Formula	Space group	System	Theory	Remark	Result
LiScSe$_2$	P$\bar{6}$m2	-	PET-MAD-S 1.6 (machine-learned potential)	-	elastic constant C44 21.31 GPa; highest zone-centre vibration of the computed cell 303.0 cm⁻¹; Poisson's ratio (Hill average) 0.386
ZrTiS4	P-3m1	-	DFT-LDA	-	elastic constant C44 18.17 GPa; Poisson's ratio (Hill average) 0.207
TiMoS4	P-6m2	-	GFN1-xTB (tight binding)	doubtful: it relaxed to a cell whose proportions differ from the given one's by over 8%	elastic constant C44 3.42 GPa
BaCaAl4Pb2Si2	P3m1	1 + 1 superlattice	MACE-MPA-0 (machine-learned potential)	-	elastic constant C44 12.46 GPa
ordered CdTe$_{0.25}$S$_{0.25}$Se$_{0.5}$	P3m1	1/1 SL	Stillinger-Weber (force field)	-	elastic constant C44 26.92 GPa; Poisson's ratio (Hill average) 0.265; longitudinal speed of sound in a polycrystal 3.976 km/s; transverse speed of sound in a polycrystal 2.247 km/s; elastic Debye temperature 244.0 K
AlPS$_2$Se$_2$	P$\bar{4}$	-	PET-MAD-S 1.6+D3(BJ) (machine-learned potential)	-	elastic constant C44 11.26 GPa
In2PSb	P-4m2	-	PET-MAD-S 1.6 (machine-learned potential)	-	elastic constant C44 32.29 GPa; highest zone-centre vibration of the computed cell 278.9 cm⁻¹
Mn3Fe3SnGe	P-6m2	1 + 1 superlattice	MACE-MPA-0 (machine-learned potential)	-	elastic constant C44 43.34 GPa; highest zone-centre vibration of the computed cell 222.5 cm⁻¹; Poisson's ratio (Hill average) 0.267; longitudinal speed of sound in a polycrystal 4.288 km/s; transverse speed of sound in a polycrystal 2.417 km/s; elastic Debye temperature 340.6 K
CoNiAsP	P$\bar{3}$m1	2/2 SL	SevenNet-0 (machine-learned potential)	-	elastic constant C44 37.67 GPa; Poisson's ratio (Hill average) 0.412; longitudinal speed of sound in a polycrystal 5.430 km/s; transverse speed of sound in a polycrystal 2.105 km/s; elastic Debye temperature 301.4 K
ordered ScAl$_{0.5}$Ga$_{0.5}$O$_3$	R3	-	MACE-MPA-0 (machine-learned potential)	-	elastic constant C44 83.15 GPa; highest zone-centre vibration of the computed cell 654.9 cm⁻¹; Poisson's ratio (Hill average) 0.286; longitudinal speed of sound in a polycrystal 8.075 km/s; transverse speed of sound in a polycrystal 4.423 km/s; elastic Debye temperature 670.4 K
Zr$_3$CN	R$\bar{3}$	-	PET-OMat-S (machine-learned potential)	-	elastic constant C44 97.03 GPa
anatase HfO$_2$	I4$_1$/amd	-	DFT (PBEsol)	-	elastic constant C44 25.03 GPa
AlGaCO	R3m	1 + 1 superlattice	MACE-MPA-0 (machine-learned potential)	-	elastic constant C44 47.63 GPa; highest zone-centre vibration of the computed cell 658.3 cm⁻¹
ordered Al$_{0.25}$In$_{0.25}$Ga$_{0.5}$Sb	P3m1	1/1 SL	PET-OMat-S (machine-learned potential)	-	elastic constant C44 20.31 GPa
CoNiPd	P3m1	-	EAM (force field)	-	elastic constant C44 49.02 GPa; highest zone-centre vibration of the computed cell 262.9 cm⁻¹
ordered W$_{0.5}$Mo$_{0.5}$Se$_2$	P$\bar{6}$m2	-	GFN1-xTB (tight binding)	-	elastic constant C44 10.33 GPa; Poisson's ratio (Hill average) 0.249
HfTiNbN3	P3m1	-	PET-OMAD-S (machine-learned potential)	-	elastic constant C44 196.1 GPa; highest zone-centre vibration of the computed cell 571.3 cm⁻¹; Poisson's ratio (Hill average) 0.279; longitudinal speed of sound in a polycrystal 6.984 km/s; transverse speed of sound in a polycrystal 3.870 km/s; elastic Debye temperature 587.7 K
HfSeS	P$\bar{3}$m1	2/2 SL	PBE+D3(BJ)	-	elastic constant C44 13.23 GPa; Poisson's ratio (Hill average) 0.213
Mg$_2$AuAgZnCd	P$\bar{6}$m2	1/1 SL	MACE-MPA-0 (machine-learned potential)	-	elastic constant C44 11.73 GPa; highest zone-centre vibration of the computed cell 272.6 cm⁻¹; Poisson's ratio (Hill average) 0.372; longitudinal speed of sound in a polycrystal 3.400 km/s; transverse speed of sound in a polycrystal 1.537 km/s; elastic Debye temperature 193.7 K
TaWSe$_2$S$_2$	P$\bar{6}$m2	2/2 SL	rev-vdW-DF2	-	elastic constant C44 11.74 GPa; highest zone-centre vibration of the computed cell 387.7 cm⁻¹
FeRuCo$_3$Ni$_3$	P$\bar{4}$m2	1/1 SL	PET-OMat-S (machine-learned potential)	-	elastic constant C44 129.8 GPa; highest zone-centre vibration of the computed cell 260.1 cm⁻¹
ordered CdS$_{0.5}$Te$_{0.25}$Se$_{0.25}$	P$\bar{4}$m2	1/1 SL	DFT (PBEsol)	-	elastic constant C44 20.63 GPa
ordered W$_{0.5}$Mo$_{0.5}$Co$_3$	P$\bar{6}$m2	-	SevenNet-0 (machine-learned potential)	-	elastic constant C44 65.74 GPa; highest zone-centre vibration of the computed cell 281.1 cm⁻¹
ordered K$_{0.5}$Na$_{0.5}$Au	P4/mmm	-	MACE-MPA-0 (machine-learned potential)	-	elastic constant C44 14.05 GPa; highest zone-centre vibration of the computed cell 163.7 cm⁻¹